orthorhombic ScInMnSe3 (Cmcm), (110) slab, 7.4 Å thick film
functional: DFT (PBEsol)
remark: not the ground state
mean distance to the nearest neighbour: 2.528 Å
distance between the film's outermost nuclei: 6.788 Å
shortest distance between two atoms: 2.367 Å

tetragonal Hf2IrSi2 (P4/mbm), (100) slab, 12.4 Å thick film
functional: r2SCAN meta-GGA
mean distance to the nearest neighbour: 2.540 Å
distance between the film's outermost nuclei: 11.42 Å
shortest distance between two atoms: 2.381 Å

rhombohedral Sc2Zr3Zn2 (R3m), (11-20) slab, 11.9 Å thick film
functional: r2SCAN meta-GGA
mean distance to the nearest neighbour: 2.801 Å
distance between the film's outermost nuclei: 10.03 Å
shortest distance between two atoms: 2.585 Å

tetragonal Pt3Ni (I4/mmm), (100) slab, 3.8 Å thick film
functional: DFT (PBEsol)
mean distance to the nearest neighbour: 2.561 Å
distance between the film's outermost nuclei: 1.828 Å
shortest distance between two atoms: 2.553 Å

tetragonal MnCo5Ga2 (I4/mmm), (100) slab, 4.0 Å thick film
functional: DFT (PBEsol)
mean distance to the nearest neighbour: 2.349 Å
distance between the film's outermost nuclei: 2.720 Å
shortest distance between two atoms: 2.260 Å

Mg3SeTe2 (Cc), (010) surface, 20.0 Å film
functional: HSE06 hybrid DFT
mean distance to the nearest neighbour: 2.632 Å
distance between the film's outermost nuclei: 18.22 Å
shortest distance between two atoms: 2.499 Å

tetragonal Rb2PdBr4Cl2 (I4/mmm), (101) slab, 11.8 Å thick film
functional: HSE06 hybrid DFT
mean distance to the nearest neighbour: 2.642 Å
distance between the film's outermost nuclei: 9.008 Å
shortest distance between two atoms: 2.316 Å

trigonal CoAuCuSn3 (P-3m1), (10-10) slab, 10.6 Å thick film
functional: r2SCAN meta-GGA
mean distance to the nearest neighbour: 2.573 Å
distance between the film's outermost nuclei: 9.369 Å
shortest distance between two atoms: 2.472 Å